First-principles data

Q: What does PBEsol ΔSCF on r2SCAN geometries give for a complex of Be incorporated on the In sublattice and Mg incorporated on the In sublattice in zinc blende InP in F-43m (charge 0, atom: Be with 4 P at 2.16 to 2.21 Å, part of the defect) (remark: such values missed their lab check, which had only other elements; one k-point can split like atoms by about 0.3 eV)?
A: The core-level Be 1s binding-energy shift (relative to Be on In's site at charge -1) is 0.04 eV.

Q: What does HSE06 ΔSCF on r2SCAN geometries give for a complex of Be incorporated on the Ga sublattice and Si incorporated on the Ga sublattice in alpha-GaN (charge 0, atom: Be with 4 N at 1.77 to 2.02 Å, part of the defect) (remark: such values missed their lab check, which had only other elements)?
A: The core-level Be 1s binding-energy shift (relative to Be on Ga's site at charge -1) is 0.63 eV.

Task: estimate the r2SCAN ΔSCF result for a complex of Al incorporated on the Ga sublattice and Be incorporated on the Ga sublattice in beta-Ga2O3 (charge -1, on the Ga site with 6 O at 1.94 to 2.07 Å and the Ga site with 4 O at 1.84 to 1.87 Å, atom: Be with 4 O at 1.64 to 1.84 Å, part of the defect) (remark: such values missed their lab check, which had only other elements).
Answer: core-level Be 1s binding-energy shift (relative to Be on Ga's site at charge -1) 0.03 eV